Simulation summary

PW91 predicts that wurtzite GaP (P63mc) has a hole conductivity effective mass (directional harmonic mean) of 0.261 m_e. In the lab, GaP (F-43m) shows a hole mass of 0.6 m_e (single value).

DFT (LDA) gives ZnSnS2 (P4mm) (remark: doubtful) a density of states within about 0.2 eV of the Fermi energy of 0.195 states/eV per atom.

MACE-MPA-0 (machine-learned potential) predicts that ScCdRbN2 (P-4m2) has a single-crystal elastic constant C44 of 2.43 GPa and a Poisson's ratio (Hill) of 0.338.

PET-OMat-S (machine-learned potential) predicts that WGeC2 (P3m1) has a formation energy from the elements of 0.61 eV/atom.